First-principles data

Within r2SCAN meta-GGA, tetragonal Ga8InMg2 (space group P4/mmm) is found to have a reflectance (450 nm) of 85 %, a reflectance (550 nm) of 85 %, a reflectance (633 nm) of 85 % and a reflectance (650 nm) of 85 %.